DFT results

Cs3Er(AsO4)2 (P-3m1) was studied in HSE06 (remark: 4f levels left out), where its calculated minimum vertical gap between the valence and conduction bands equals 6.04 eV.

MgGeIrO6 (P-31c) was studied in HSE06, where its calculated minimum vertical gap between the valence and conduction bands equals 1.61 eV.

Sr2ScHO3 (P4/nmm) was studied in HSE06, where its calculated minimum vertical gap between the valence and conduction bands equals 5.16 eV and its calculated band gap including spin-orbit coupling equals 4.84 eV.

Within HSE06, Cs2KMg2Br7 (I4/mmm) is found to have a calculated minimum vertical gap between the valence and conduction bands of 4.87 eV and a calculated band gap including spin-orbit coupling of 4.42 eV.

Li3MnAl2O6 (P-1) was studied in HSE06, where its calculated minimum vertical gap between the valence and conduction bands equals 3.68 eV.

Within HSE06, SrCoPuO5 (C2/c) is found to have a calculated minimum vertical gap between the valence and conduction bands of 2.11 eV.

Within r2SCAN+U+rVV10, Ti3TeI4Br3 (P3m1) is found to have a calculated minimum vertical gap between the valence and conduction bands of 1.42 eV and a calculated band gap including spin-orbit coupling of 1.31 eV.

Within HSE06, BaAl4Te7 (Pc) is found to have a calculated minimum vertical gap between the valence and conduction bands of 2.37 eV, a calculated band gap including spin-orbit coupling of 2.16 eV and a calculated Eg^dir (with SOC) of 2.16 eV.

H3PO3 (Pna21) was studied in HSE06, where its calculated minimum vertical gap between the valence and conduction bands equals 9.10 eV and its calculated band gap including spin-orbit coupling equals 9.03 eV.

Within HSE06, C9H8BrN3O (P-1) is found to have a calculated minimum vertical gap between the valence and conduction bands of 4.26 eV and a calculated band gap including spin-orbit coupling of 4.17 eV.

Within GW (G0W0@r2SCAN), HoGaO3 (Pnma) (remark: 4f levels left out) is found to have a calculated minimum vertical gap between the valence and conduction bands of 6.45 eV, a VBM quasiparticle weight Z of 0.79 and a spectral weight of the quasiparticle peak at the CBM of 0.84.

Within HSE06, C3H7MgNO7 (P212121) is found to have a calculated minimum vertical gap between the valence and conduction bands of 6.69 eV and a calculated band gap including spin-orbit coupling of 6.66 eV.

Within GW (G0W0@r2SCAN), minrecordite (CaZn(CO3)2) is found to have a calculated minimum vertical gap between the valence and conduction bands of 8.53 eV, a VBM quasiparticle weight Z of 0.80, a spectral weight of the quasiparticle peak at the CBM of 0.84, a calculated band gap including spin-orbit coupling of 7.53 eV and a calculated Eg^dir (with SOC) of 8.52 eV.

CaMoO3(SeO3) (P-1) was studied in HSE06, where its calculated minimum vertical gap between the valence and conduction bands equals 3.42 eV and its calculated band gap including spin-orbit coupling equals 3.41 eV.

Within HSE06, LaPaGe2O8 (I-4m2) is found to have a calculated minimum vertical gap between the valence and conduction bands of 4.66 eV, a calculated band gap including spin-orbit coupling of 4.38 eV and a calculated Eg^dir (with SOC) of 4.43 eV.

YAuSnTe3 (P21/m) was studied in r2SCAN+rVV10, where its calculated minimum vertical gap between the valence and conduction bands equals 0.78 eV and its calculated band gap including spin-orbit coupling equals 0.53 eV.